First-principles data

compound  symmetry  case  theory  remark  lowest plasmon excitation energy (polarization-averaged or polarized along the best-conducting direction) [eV]
YThP2  R-3m  -  r2SCAN, for the best-conducting or the mean polarisation  -  1.43
YBrF  P4/nmm  -  r2SCAN, for the best-conducting or the mean polarisation  -  2.98
MgCu2Al  P6_3/mmc  -  r2SCAN, for the best-conducting or the mean polarisation  above a zero of ε1 at 2.93 eV that is too damped to count  14.56
Sn2SbTe2  I4/mmm  -  r2SCAN, for the best-conducting or the mean polarisation  -  15.08
Cs5Ag2Cl4  P4/mmm  -  r2SCAN, for the best-conducting or the mean polarisation  -  2.01
ordered Ta0.4Nb0.6  Fmmm  -  r2SCAN, for the best-conducting or the mean polarisation  -  13.70
Au2CdIn2  P6_3/mmc  -  r2SCAN, for the best-conducting or the mean polarisation  -  8.41
C16 Zr2Rh  -  -  r2SCAN+rVV10, for the best-conducting or the mean polarisation  -  10.35
Sc2IrAu  Fm-3m  -  r2SCAN, for the best-conducting or the mean polarisation  above a zero of ε1 at 2.39 eV that is too damped to count  12.35
BaZnBi2  I4/mmm  -  r2SCAN+rVV10, for the best-conducting or the mean polarisation  -  11.51
Li2In3  P4/mmm  -  r2SCAN, for the best-conducting or the mean polarisation  -  11.47
ScPt  Cmcm  -  r2SCAN, for the best-conducting or the mean polarisation  -  11.61
BaNi2Ge  Cmcm  -  r2SCAN, for the best-conducting or the mean polarisation  above a zero of ε1 at 1.20 eV that is too damped to count  10.86
Sc6Ir7Al16  Fm-3m  -  r2SCAN, for the best-conducting or the mean polarisation  above a zero of ε1 at 0.26 eV that is too damped to count  18.72
MgZr2CF4  P-3m1  -  r2SCAN+rVV10, for the best-conducting or the mean polarisation  -  2.63
BaMgIn3  I-4m2  -  r2SCAN+rVV10, for the best-conducting or the mean polarisation  -  10.66
NaAuZn2  Fm-3m  -  r2SCAN, for the best-conducting or the mean polarisation  -  9.56
Na2RhSb  F-43m  -  r2SCAN, for the best-conducting or the mean polarisation  -  2.47
Ca2GaN  Cmcm  -  r2SCAN+rVV10, for the best-conducting or the mean polarisation  above a zero of ε1 at 0.41 eV that is too damped to count  11.34
Ta4MoTe2  I4/mmm  -  r2SCAN+rVV10, for the best-conducting or the mean polarisation  -  21.10
SrAs2  I4/mmm  -  r2SCAN+rVV10, for the best-conducting or the mean polarisation  above a zero of ε1 at 5.82 eV that is too damped to count  13.80
CaMg7Pd  P312  -  r2SCAN, for the best-conducting or the mean polarisation  -  10.78
YMgS2  R-3m  -  r2SCAN+rVV10, for the best-conducting or the mean polarisation  -  2.09
CaZn2Al2  I4/mmm  -  r2SCAN, for the best-conducting or the mean polarisation  above a zero of ε1 at 1.52 eV that is too damped to count  13.10
LiPtIn2  Fm-3m  -  r2SCAN, for the best-conducting or the mean polarisation  -  12.32
beta-tin-type InSb  I-4m2  -  r2SCAN+rVV10, for the best-conducting or the mean polarisation  -  13.38
Li8AlN  P3m1  -  r2SCAN, for the best-conducting or the mean polarisation  -  5.42
PdAs  Fm-3m  -  r2SCAN, for the best-conducting or the mean polarisation  above a zero of ε1 at 4.05 eV that is too damped to count  8.32
BaRu2Sb2  I4/mmm  wavelength: 633, thickness: 10  PBEsol, for the best-conducting or the mean polarisation  above a zero of ε1 at 1.29 eV that is too damped to count  11.37
HfTiCCl2  P2_1/m  wavelength: 633, thickness: 10  PBEsol, for the best-conducting or the mean polarisation  -  21.42
BaPd2P2  I4/mmm  wavelength: 633, thickness: 10  PBEsol, for the best-conducting or the mean polarisation  above a zero of ε1 at 2.07 eV that is too damped to count  12.40
CsCl-type ScCo  -  -  r2SCAN, for the best-conducting or the mean polarisation  above a zero of ε1 at 0.62 eV that is too damped to count  13.72